Crystal & Symmetry & Case & Theory & Remark & E$_{vac}$ − E$_F$ [eV] \\
\hline
Co$_2$PdTi$_2$ & P4/mbm & (100) slab, 10.1 Å thick & r2SCAN+rVV10 & - & 4.06 \\
GeInN$_2$Ti$_4$ & P$\bar{6}$m2 & (11$\bar{2}$0) slab, 7.6 Å thick & DFT (LDA) & - & 3.66 \\
TiRhPtAu & I-4m2 & (100) surface, 11.9 Å film & DFT-PBEsol & - & 4.66 \\
Hf$_3$S$_4$Se$_6$Ti$_2$ & - & Nb$_{Ti}$ (next to 1 S and 5 Se) in a sheet, 1-in-4 replacement & DFT (LDA) & - & 5.60 \\
AuInPd$_2$Sc$_4$ & R$\bar{3}$m & (11$\bar{2}$0) slab, 11.8 Å thick & r2SCAN+SOC & - & 3.72 \\
In$_5$NiPd$_4$ & P4/mmm & (101) slab, 12.6 Å thick & HISS & - & 4.45 \\
Al$_8$W$_3$ & C2/m & (100) slab, 4.5 Å thick & hybrid DFT (HSE06) & - & 4.05 \\
Ag$_3$Pt$_2$ & R$\bar{3}$m & (10$\bar{1}$1) slab, 4.8 Å thick & hybrid DFT (HSE06) & doubtful & 4.96 \\
BiC$_2$Y$_4$Zn & P$\bar{6}$m2 & (11$\bar{2}$0) slab, 5.4 Å thick & DFT (r2SCAN) & - & 3.17 \\
F$_6$LiSrZn & P312 & (11$\bar{2}$0) slab, 7.7 Å thick & DFT-PBEsol & - & 8.62 \\
Hf2ZrC2N & P3m1 & (11-20) surface, 9.8 Å film & hybrid DFT (HSE06) & - & 3.14 \\
Ag$_4$Al & I4/m & (101) slab, 10.2 Å thick & DFT (LDA) & - & 4.61 \\
Cu$_4$RuY$_5$ & P4/mmm & (110) slab, 9.6 Å thick & r2SCAN+SOC & - & 3.38 \\
AgCa$_4$Pd & P4/mcc & (101) slab, 9.5 Å thick & r2SCAN+rVV10 & - & 2.92 \\
PdTe$_4$Y$_5$ & - & (110) film, slab thickness of about 13 Å, indexed in the ordered cell, Te atoms nearest the surface replaced with S & hybrid DFT (HSE06) & - & 2.85 \\
Mn3Rh & Pm-3m & (111) surface, 4.1 Å film & DFT (r2SCAN) & - & 5.02 \\
CuSc$_2$Y & - & (110) film, thickness ≈ 8 Å, indices referred to the ordered cell & MS0 & - & 3.38 \\
IOSc & - & N$_{O}$ (site 2 of 2) in a sheet, 1-in-8 replacement & hybrid DFT (HSE06) & doubtful & 6.48 \\
ZrIrCoZn & F-43m & (110) surface, 8.7 Å film & hybrid DFT (HSE06) & - & 4.18 \\
Sc6Zn5Si & Cmmm & (010) surface, 7.0 Å film & HISS & - & 4.09 \\
AgLa$_2$NiZn & P2$_1$/m & (001) slab, 20.7 Å thick & SG4 & - & 2.83 \\
Nb$_4$W$_3$ & R$\bar{3}$m & (0001) slab, 19.4 Å thick & WC & - & 3.69 \\
VMo4GeSi2 & I4/mcm & (101) surface, 4.3 Å film & DFT-PBEsol & - & 4.48 \\
CN$_3$Zr$_4$ & P$\bar{3}$m1 & (10$\bar{1}$0) slab, 13.8 Å thick & hybrid DFT (HSE06) & - & 3.13 \\
ScZr$_8$ & - & (001) film, roughly 9 angstroms thick & optPBE-vdW & - & 4.00 \\
BaIrP & Cmce & (001) slab, 11.5 Å thick & DFT-PBEsol & - & 4.02 \\
AgHfZr & P4/nmm & (100) slab, 6.2 Å thick & DFT (r2SCAN) & - & 3.44 \\
Sc6AgTe2 & P-62m & (10-10) surface, 6.7 Å film & rev-vdW-DF2 & - & 3.42 \\
TaW$_2$ & C2/m & (100) slab, 9.6 Å thick & DFT-PBEsol & - & 4.17 \\
Au$_5$In$_2$ & C2/c & (001) slab, 3.8 Å thick & hybrid DFT (HSE06) & - & 3.76 \\
Au$_2$Cu$_{13}$ & P$\bar{1}$ & (100) slab, 10.7 Å thick & DFT (r2SCAN) & - & 4.48 \\
CuTi$_4$Zn & P4/mmm & (110) slab, 8.2 Å thick & DFT-PBEsol & - & 4.09 \\